Crystal; Symmetry; Case; Theory; Calculated smallest direct gap [eV]; Energy relative to the unstrained cell [meV/atom]; Shear stress [GPa]
NbInO4; P2/c, No. 13; +1.5% shear deformation between [100] and [010]; hybrid DFT (HSE06); 5.033; 0.475; 0.853